At the DFT-r2SCAN level, La₄Sn₂O (I4/mmm, tetragonal) shows a second-order elastic constant C11 of 122 GPa, a second-order elastic constant C12 of 42.0 GPa, a second-order elastic constant C13 of 39.8 GPa, a second-order elastic constant C33 of 83.6 GPa, a second-order elastic constant C44 of 23.8 GPa and a second-order elastic constant C66 of 40.4 GPa.
According to DFT-r2SCAN, Sr₂CoCuSn₄ (Amm2, orthorhombic) has a second-order elastic constant C44 of 26.6 GPa, a second-order elastic constant C55 of 43.3 GPa and a second-order elastic constant C66 of 33.1 GPa.
According to DFT-r2SCAN, CoNiAl₂ (P4/mmm, tetragonal) has a second-order elastic constant C11 of 261 GPa, a second-order elastic constant C12 of 145 GPa, a second-order elastic constant C13 of 128 GPa, a second-order elastic constant C33 of 278 GPa, a second-order elastic constant C44 of 142 GPa and a second-order elastic constant C66 of 149 GPa.
According to DFT-r2SCAN, calcium bismuth tantalate (Cmc2₁, orthorhombic) has a second-order elastic constant C44 of 78.1 GPa, a second-order elastic constant C55 of 50.5 GPa and a second-order elastic constant C66 of 74.2 GPa.
According to DFT-r2SCAN, Cu3ZnW4O16 (P1) has a second-order elastic constant C45 of 4.5 GPa, a second-order elastic constant C46 of 2.2 GPa and a second-order elastic constant C56 of 1.3 GPa.
According to DFT-r2SCAN, NH₄Ge₃O₄(BO₄) (P1̄, triclinic) has a second-order elastic constant C24 of 19.1 GPa, a second-order elastic constant C25 of -7.4 GPa, a second-order elastic constant C26 of -11.5 GPa, a second-order elastic constant C34 of 0.6 GPa, a second-order elastic constant C35 of -21.4 GPa and a second-order elastic constant C36 of -2.3 GPa.
At the DFT-r2SCAN level, ZnGaCr₄Se₈ (F4̄3m, cubic) shows a second-order elastic constant C11 of 96.1 GPa, a second-order elastic constant C12 of 56.1 GPa and a second-order elastic constant C44 of 40.7 GPa.
According to DFT-r2SCAN, Ba4AlSi3 (Pmm2) has a second-order elastic constant C44 of 18.7 GPa, a second-order elastic constant C55 of 10.6 GPa and a second-order elastic constant C66 of 36.7 GPa.
At the r2SCAN+rVV10 level, Rb₂Ca₃Br₈ (C2/m, monoclinic) shows a second-order elastic constant C46 of 0.6 GPa.
At the r2SCAN+rVV10 level, BaAu₂SnS₄ (I222, orthorhombic) shows a second-order elastic constant C11 of 75.1 GPa, a second-order elastic constant C12 of 34.8 GPa, a second-order elastic constant C13 of 20.9 GPa, a second-order elastic constant C22 of 40.3 GPa, a second-order elastic constant C23 of 25.4 GPa and a second-order elastic constant C33 of 50.3 GPa.
According to DFT-r2SCAN, Ni₃S (C2/m, monoclinic) has a second-order elastic constant C11 of 244 GPa, a second-order elastic constant C12 of 109 GPa, a second-order elastic constant C13 of 129 GPa, a second-order elastic constant C22 of 211 GPa, a second-order elastic constant C23 of 119 GPa and a second-order elastic constant C33 of 211 GPa.
At the DFT-r2SCAN level, CuSc₂(P₂O₇)₂ (P2₁/c, monoclinic) shows a second-order elastic constant C44 of 30.2 GPa, a second-order elastic constant C55 of 29.3 GPa, a second-order elastic constant C66 of 47.1 GPa, a second-order elastic constant C15 of -18.4 GPa, a second-order elastic constant C25 of -10.7 GPa and a second-order elastic constant C35 of -9.9 GPa.
At the r2SCAN+rVV10 level, Sr₂SnSbAs (P2₁/m, monoclinic) shows a second-order elastic constant C46 of -4.5 GPa.
At the DFT-r2SCAN level, BaMgP2O7 (P21/c) shows a second-order elastic constant C46 of 3.3 GPa.
At the DFT-r2SCAN level, V₂W₄Mo (P1, triclinic) shows a second-order elastic constant C24 of -21.1 GPa, a second-order elastic constant C25 of -9.0 GPa, a second-order elastic constant C26 of 13.2 GPa, a second-order elastic constant C34 of 16.7 GPa, a second-order elastic constant C35 of 17.6 GPa and a second-order elastic constant C36 of 12.5 GPa.
At the DFT-r2SCAN level, Au₅In₂Sb₂ (P3̄m1, trigonal) shows a second-order elastic constant C11 of 110 GPa, a second-order elastic constant C12 of 67.4 GPa, a second-order elastic constant C13 of 84.1 GPa, a second-order elastic constant C33 of 90.2 GPa, a second-order elastic constant C44 of 30.0 GPa and a second-order elastic constant C14 of 20.9 GPa.
According to DFT-r2SCAN, Ti₄V (P1̄, triclinic) has a second-order elastic constant C11 of 168 GPa, a second-order elastic constant C12 of 104 GPa, a second-order elastic constant C13 of 80.5 GPa, a second-order elastic constant C22 of 154 GPa, a second-order elastic constant C23 of 72.4 GPa and a second-order elastic constant C33 of 168 GPa.
According to r2SCAN+rVV10, C₈H₉Cl₂NO₄ (P1̄, triclinic) has a second-order elastic constant C11 of 36.6 GPa, a second-order elastic constant C12 of 13.7 GPa, a second-order elastic constant C13 of 15.4 GPa, a second-order elastic constant C22 of 18.2 GPa, a second-order elastic constant C23 of 7.6 GPa and a second-order elastic constant C33 of 25.9 GPa.
According to DFT-r2SCAN, Ba₂Ga₃Ge (Fmmm, orthorhombic) has a second-order elastic constant C44 of 31.1 GPa, a second-order elastic constant C55 of 44.4 GPa and a second-order elastic constant C66 of 31.7 GPa.
At the DFT-r2SCAN level, Ca₄O₃F₂ (C2/m, monoclinic) shows a second-order elastic constant C46 of -8.8 GPa.
At the DFT-r2SCAN level, Y2Rh3AuGe4 (P-4m2) shows a second-order elastic constant C11 of 185 GPa, a second-order elastic constant C12 of 97.4 GPa, a second-order elastic constant C13 of 128 GPa, a second-order elastic constant C33 of 206 GPa, a second-order elastic constant C44 of 46.7 GPa and a second-order elastic constant C66 of 1.7 GPa.
According to DFT-r2SCAN, Sc₂ZrAl₃ (Imma, orthorhombic) has a second-order elastic constant C11 of 158 GPa, a second-order elastic constant C12 of 73.0 GPa, a second-order elastic constant C13 of 37.2 GPa, a second-order elastic constant C22 of 127 GPa, a second-order elastic constant C23 of 72.3 GPa and a second-order elastic constant C33 of 160 GPa.
According to DFT-r2SCAN, calcium metatantalate (P3̄1m, trigonal) has a second-order elastic constant C11 of 281 GPa, a second-order elastic constant C12 of 141 GPa, a second-order elastic constant C13 of 59.1 GPa, a second-order elastic constant C33 of 111 GPa, a second-order elastic constant C44 of 44.8 GPa and a second-order elastic constant C15 of 13.0 GPa.
According to r2SCAN+rVV10, cupric fluoborate (C2/m, monoclinic) has a second-order elastic constant C44 of 14.0 GPa, a second-order elastic constant C55 of 20.2 GPa, a second-order elastic constant C66 of 6.6 GPa, a second-order elastic constant C15 of -9.2 GPa, a second-order elastic constant C25 of -3.5 GPa and a second-order elastic constant C35 of -1.7 GPa.